First-principles data

crystal & symmetry & system & theory & remark & surface energy referenced to the bulk and molecular H₂ [J/m2] \\
\hline
SnGe(0001) surface & R3̄m, No. 166 & 7.1 Å thick hydrogen-passivated film & MACE-MPA-0 (machine-learned potential) & - & 0.311 \\
α-germanium(110) surface & - & 8.0 Å thick hydrogen-passivated film & DFT-PBEsol & - & 0.373 \\
Sn₂GeSi(112̄0) surface & R3m, No. 160 & 4.2 Å thick hydrogen-passivated film & DFT-r2SCAN & doubtful: it includes the strain energy of another functional's geometry & 0.191 \\
wurtzite SiGe & P63mc & (10-10) surface, 10.1 Å film, hydrogen-capped & PET-MAD-S 1.6 (machine-learned potential) & - & 0.280 \\